| Compound | Symmetry | System | Method | Remark | Result |
|---|---|---|---|---|---|
| Mg₃NiO₄ (310) | Pm-3m | MgNiO₂ termination above Mg₂O₂, from the bulk band edges | hybrid DFT (HSE06) | - | electron affinity 0.99 eV |
| monoclinic ZrO2 | P21/c | C on O's site next to La on Zr's site | hybrid DFT (HSE06) | the host may rearrange around C_O(+4) | binding energy (positive if they attract) (C_O(+4) + La_Zr(-1) → C_O–La_Zr(+3)) 1.38 eV |
| CeRu4P12 | Im-3 | (110) surface, ending in 2 P over Ru2P2, from the bulk band edges | DFT (r2SCAN) | - | ionization energy 5.09 eV |
| Ti₈CN₇ | Fm-3m | isolated Si solute atom | DFT (r2SCAN) | it replaces Ti | heat of solution at saturation 2.33 eV; change of volume -3.0 Å³ per solute atom |
| hexagonal La2O3 | P-3m1 | N on O's site next to N on O's site | hybrid DFT (HSE06) | the host may rearrange around N_O(+2); the host may rearrange around N_O(+1); a level of N_O–N_O may be missing | binding energy (positive if they attract) (N_O(+1) + N_O(+2) → N_O–N_O(+3)) 4.04 eV |
| C12H12CdCl2N2O2 | P-1 | H vacancy, site 2i at 0.08 0.91 0.7, in equilibrium with the phases into which the crystal would decompose | r2SCAN+rVV10 with HSE06 band edges | - | formation energy with Fermi level in mid gap 2.09 eV |
| hcp Ti | - | isolated Au solute atom | DFT (r2SCAN) | it replaces Ti | heat of solution from its element -0.87 eV; heat of solution at saturation 0.68 eV; change of volume -1.9 Å³ per solute atom; strongest binding with a neighbouring vacancy 0.34 eV |
| C14H6Ag2N2NiO10 | P-1 | - | r2SCAN+rVV10 | - | nearest neighbours (C–H) 1.08 Å; nearest neighbours (C–O) 1.25 Å; nearest neighbours (O–N) 1.33 Å; nearest neighbours (C–N) 1.35 Å; nearest neighbours (Ni–O) 1.97 Å; nearest neighbours (Ag–O) 2.22 Å |